Calculated properties

## monoclinic Hf$_2$InN$_2$ (space group P2/m, monoclinic)
optB86b-vdW results
density of states within about 0.4 eV of the Fermi energy: 0.301 states/eV per atom

## Fe4Zn3GaAl4 (space group Imm2)
PBEsol results
remark: doubtful: the average over energy may be far from the value at the Fermi level itself, and can even change the other way
density of states within about 0.4 eV of the Fermi energy: 0.800 states/eV per atom

## orthorhombic Y$_2$AgAuTe (space group Amm2, orthorhombic)
LDA results
density of states within about 0.4 eV of the Fermi energy: 0.854 states/eV per atom

## orthorhombic NbV$_4$Ge (space group Cmmm, orthorhombic)
BLYP results
density of states within about 0.4 eV of the Fermi energy: 1.028 states/eV per atom

## orthorhombic Co$_2$ZnPb (space group Immm, orthorhombic)
PBEsol results
density of states within about 0.4 eV of the Fermi energy: 0.775 states/eV per atom
degree of spin polarisation around E$_F$: 0.37 %
largest normal-mode wavenumber at the simulation cell's Brillouin-zone center: 216.1 cm^-1
maximum local spin moment: 0.352 μB

## tetragonal Ta$_8$Ni$_3$C (space group P422, tetragonal), cell parameters taken from Ta$_8$Si$_3$C
OFR2 results
density of states within about 0.4 eV of the Fermi energy: 0.849 states/eV per atom

## cubic Ta$_3$Pt (space group Pm$\bar{3}$n, cubic)
BEEF-vdW results
remark: doubtful: the average over energy may be far from the value at the Fermi level itself, and can even change the other way
density of states within about 0.4 eV of the Fermi energy: 1.020 states/eV per atom

## monoclinic Sc$_3$HfTa$_2$P$_6$ (space group C2/m, monoclinic)
r2SCAN+rVV10+SOC results
density of states within about 0.4 eV of the Fermi energy: 0.355 states/eV per atom

## BaSr2Sc3Sn3H3 (space group R32)
rev-vdW-DF2 results
density of states within about 0.4 eV of the Fermi energy: 0.489 states/eV per atom

## monoclinic Cu$_{10}$AgAu (space group C2/m, monoclinic)
PBEsol results
density of states within about 0.4 eV of the Fermi energy: 0.305 states/eV per atom
Voigt–Reuss–Hill shear modulus: 52.45 GPa
polycrystalline Young's modulus (Hill): 142.2 GPa
largest normal-mode wavenumber at the simulation cell's Brillouin-zone center: 249.5 cm^-1
Cu$_5$Au–Cu$_5$Ag mixing energy (Cmmm endmembers as reference): -0.609 meV atom⁻¹
ν$_{VRH}$: 0.355

## Mg2HfIn (space group C2/m)
OFR2 results
density of states within about 0.4 eV of the Fermi energy: 0.423 states/eV per atom

## Sc2PdPtZn (space group Cm)
AM05 results
density of states within about 0.4 eV of the Fermi energy: 0.666 states/eV per atom

## tetragonal La$_6$InAgZn$_4$ (space group I4/mmm, tetragonal), +2.4% [001] uniaxial strain
r²SCAN results
density of states within about 0.4 eV of the Fermi energy: 0.921 states/eV per atom
E(ε) − E(0): 1.680 meV atom⁻¹
axial stress under uniaxial loading (tensile positive): 0.797 GPa

## monoclinic Y$_3$ScGe$_4$ (space group Cm, monoclinic)
AM05 results
density of states within about 0.4 eV of the Fermi energy: 0.517 states/eV per atom
ScGe–YGe mixing energy (Cmcm endmembers as reference): 20.34 meV atom⁻¹

## CaMgSc4In6 (space group C2/m)
optB88-vdW results
density of states within about 0.4 eV of the Fermi energy: 0.722 states/eV per atom

## rhombohedral Pd$_3$Al (space group R$\bar{3}$m, rhombohedral)
SCAN results
density of states within about 0.4 eV of the Fermi energy: 0.710 states/eV per atom

## tetragonal BaIr$_2$As$_2$ (space group I4/mmm, tetragonal)
r²SCAN results
density of states within about 0.4 eV of the Fermi energy: 0.460 states/eV per atom

## Hf2Co (space group I4/mcm)
optB88-vdW results
density of states within about 0.4 eV of the Fermi energy: 1.024 states/eV per atom

## Mg6Zr2NbPb3 (space group C2/m)
optB86b-vdW results
density of states within about 0.4 eV of the Fermi energy: 0.555 states/eV per atom

## tetragonal CoPdSi (space group P4/nmm, tetragonal)
AM05 results
density of states within about 0.4 eV of the Fermi energy: 0.855 states/eV per atom

## rhombohedral TaNb$_5$N$_6$ (space group R32, rhombohedral)
r²SCAN results
density of states within about 0.4 eV of the Fermi energy: 0.113 states/eV per atom

## monoclinic Ge$_4$Te$_4$SSe$_3$ (space group Cm, monoclinic)
rVV10 results
density of states within about 0.4 eV of the Fermi energy: 0.435 states/eV per atom

## tetragonal Ti$_3$ZnIn$_2$ (space group P4/mmm, tetragonal)
OFR2 results
density of states within about 0.4 eV of the Fermi energy: 0.896 states/eV per atom

## LaZr3Al8 (space group P3m1)
HSE06 results
density of states within about 0.4 eV of the Fermi energy: 0.302 states/eV per atom